DFT results

formula; system; theory; remark; result
bare Ru(0001) surface; "surface Ru atom (bonded to 9 Ru, and to C of the adsorbate; level with the adsorbate-free surface's top heavy atom; one of 3 alike) beside the adsorbed product of the step InMe3 → InMe2* + Me*, adsorbed at a surface density of 0.99 × 10¹⁴ per cm²"; RPBE ΔSCF on r2SCAN+rVV10 geometries; "its lab check passed, but had no case like this; the product may have lower forms"; "binding energy E_b of the ruthenium 3d5/2 level with respect to the Fermi energy after calibration to one experimental line 279.79 eV; Ru 3d5/2 core-level shift with respect to the substrate line -0.21 eV"
bare, unpassivated (110) RuAl; "surface Ru atom (bonded to 6 Al and 4 Ru, and to F of the adsorbate; level with the adsorbate-free surface's top heavy atom; one of 2 alike) beside reacted MoF6 (split into F5Mo (on Al and Ru) and F (on Al and Ru)), adsorbed at a surface density of 1.00 × 10¹⁴ per cm²"; RPBE ΔSCF on r2SCAN+rVV10 geometries; "its lab check passed, but had no case like this; its calibration, in a metal, may not carry over; other products may be lower"; binding energy E_b of the ruthenium 3d5/2 level with respect to the Fermi energy after calibration to one experimental line 278.56 eV